{"compound": "CuAl2", "space_group": "I4/mcm", "system": "Cu-Al divacancy", "method": "r2SCAN meta-GGA", "remark": "this method missed its lab check on diffusion in compounds", "effective formation energy (stoichiometric crystal at 300 °C) [eV]": 2.00}